| Compound | System | Functional | Remark | Change from spin-orbit coupling in the optical effective mass (undoped host with as many electrons in rigid bands) [%] |
|---|---|---|---|---|
| Sn-doped cubic BN (F-43m) with 6.25% of the B sites substituted (5.3×10²¹ cm⁻³) | periodically repeated neutral dopants, lattice constants fixed at the undoped r2SCAN values | r2SCAN meta-GGA | the same calculation in HSE06 missed its lab check | 0.0 |